First-principles data

1. CaSnSe2 (calcium tin selenide) [R-3m]: GGA-PBEsol calculated bandgap energy 0.83 eV
2. Ba1 S1 Se2 [P-421m], -1% uniaxial strain along [100]: HISS calculated minimum direct energy gap 2.416 eV
3. NbAl2Mn3 intermetallic [P4/mmm]: rMS-RPBEl (remark: doubtful) average volume per atom 13.9 Å3/atom
4. Nb1 S2 Se2 Sn1 [P-3m1]: SG4 density of states N(E) averaged over approximately EF ± 0.2 eV 0.373 states/eV per atom
5. Au1 Ba4 C2 Li1 O10 [I-42m]: HSE elastic tensor component C13 42.04 GPa, elastic tensor component C33 105.2 GPa, elastic tensor component C44 23.33 GPa, polycrystalline Poisson's ratio ν (Hill average) 0.300, longitudinal sound velocity vl (polycrystalline) 4.365 km s⁻¹, vt (polycrystal) 2.332 km s⁻¹
6. Pd3Cu2Ge (palladium copper germanide) [Cmmm]: GGA-PBEsol lowest zone-centre optic mode frequency (negative when imaginary) 93.14 1/cm
7. ordered Mg0.4Cd0.4Hg0.2Te [R3m], -3.6% biaxial strain in the (0001) plane, other dimensions held: HSE calculated bandgap energy 1.49 eV
8. phi-AgIn2 [I4/mcm]: HISS lowest zone-centre optic mode frequency (negative when imaginary) 53.12 1/cm
9. ordered Mg0.25Cd0.25Hg0.25Zn0.25S [Pm]: r²SCAN (remark: without LO-TO splitting) highest optical phonon frequency at Γ 352 1/cm
10. C2 Co1 Cr2 Fe3 Ga2 [Fmmm]: GGA-PBEsol E_form -0.12 eV per atom
11. TiIr7 intermetallic [Fm-3m], +2% biaxial strain in the (001) plane, other dimensions held: GGA-PBEsol (remark: without LO-TO splitting) highest optical phonon frequency at Γ 195 1/cm
12. SnGe3S8 [P-4]: PET-MAD-S 1.6 (machine-learned potential) elastic tensor component C44 24.42 GPa, polycrystalline Poisson's ratio ν (Hill average) 0.238, longitudinal sound velocity vl (polycrystalline) 3.617 km s⁻¹, vt (polycrystal) 2.122 km s⁻¹, Debye temperature from elastic constants 238.5 K
13. sodium oxide [Fm-3m]: WC calculated bandgap energy 2.08 eV
14. Hf2InN (hafnium indium nitride) [R3m]: r²SCAN D_calc 12.03 g cm⁻³, average nearest-neighbour interatomic distance 2.452 Å, lattice constant a 3.227 Å, c-axis lattice parameter 22.31 Å, minimum nearest-neighbour distance for In 3.081 Å
15. Ba2CaF6 (barium calcium fluoride) [Immm]: r²SCAN static dielectric constant 8.9
16. ordered In0.75Ga0.25Sb [R3m]: r²SCAN density of states N(E) averaged over approximately EF ± 0.2 eV 0.028 states/eV per atom
17. Cr3Si-type V3Pt, +0.75% uniaxial strain along [110]: HSE (remark: without LO-TO splitting) highest optical phonon frequency at Γ 280 1/cm
18. ordered Hg0.75Zn0.25Se0.5Te0.5 [Pmm2]: GGA-PBEsol calculated bandgap energy 0.00 eV
19. Sn2PtSe6 [P-31m], +1.5% biaxial strain in the (0001) plane, other dimensions held: HSE calculated bandgap energy 1.46 eV
20. ordered ZrGe0.5Sn0.5O4 [I-4]: GGA-PBEsol electron band mass 0.59 m_e
21. Rb2PbZnF6 (rubidium lead zinc fluoride) [Fm-3m], at 5 GPa: vdW-DF average volume per atom 17.3 Å3/atom
22. L12 CrPd3 [Pm-3m]: PBEsol+DMFT (remark: not the ground state) largest long-lived d-shell local moment in the paramagnetic state 4.284 μB, largest instantaneous d-shell moment m_inst 4.380 μB
23. MgGa4O7 (magnesium gallium oxide) [C2/c], at 1.5 GPa: r²SCAN lowest zone-centre optic mode frequency (negative when imaginary) 74.01 1/cm, average ε∞ 3.213, mean long-wavelength refractive index 1.792
24. Sc2C [P-3m1], +1% biaxial strain in the (0001) plane: GGA-PBEsol density of states N(E) averaged over approximately EF ± 0.2 eV 0.951 states/eV per atom, average Fermi velocity 2.086 10⁵ m/s, strain-induced change in total energy 2.717 meV per atom, mean in-plane stress σ∥ (positive = tensile) 2.373 GPa
25. K2BaSnI6 (potassium barium tin iodide) [R3]: r²SCAN (remark: without LO-TO splitting) highest optical phonon frequency at Γ 107 1/cm
26. Ta2Co3Al intermetallic [Cmmm]: PET-OMat-S (machine-learned potential) (remark: without LO-TO splitting) highest optical phonon frequency at Γ 381 1/cm
27. La2ZnSi (lanthanum zinc silicide) [Amm2]: HSE calculated bandgap energy 0.00 eV
28. CrNiO3 (chromium nickel oxide) [R-3]: CHGNet 0.3.0 (machine-learned potential) Hill-averaged shear modulus GH 40.14 GPa, aggregate Young's modulus Y (VRH) 109.1 GPa, elastic tensor component C11 197.3 GPa, elastic tensor component C12 122.5 GPa, elastic tensor component C13 94.77 GPa, elastic tensor component C33 157.6 GPa
29. Sc2YAl2N5 [R3m], +1.5% biaxial strain in the (0001) plane: GGA-PBEsol strain-induced change in total energy 7.125 meV per atom, mean in-plane stress σ∥ (positive = tensile) 6.980 GPa
30. CsRbInGaO4 [I-4], at 3 GPa: r²SCAN (remark: without LO-TO splitting) highest optical phonon frequency at Γ 756 1/cm
31. Ba2Br5 [Ibam], -2.25% biaxial strain in the (001) plane, other dimensions held: HSE12s density of states N(E) averaged over approximately EF ± 0.4 eV 0.174 states/eV per atom, strain-induced change in total energy 6.484 meV per atom, mean in-plane stress σ∥ (positive = tensile) -1.494 GPa
32. Ge1 Ni2 P1 Y1 [I4mm]: HSE density of states N(E) averaged over approximately EF ± 0.2 eV 0.324 states/eV per atom